Simulation summary

formula	space group	system	method	average volume per atom [Å3/atom]
Ag7 Cu1	P4/mmm, #123	(110) biaxial strain, ε = +2%	EAM (force field)	17
Al2 Nb1 Ti3	P4/mmm, #123	-	LDA	16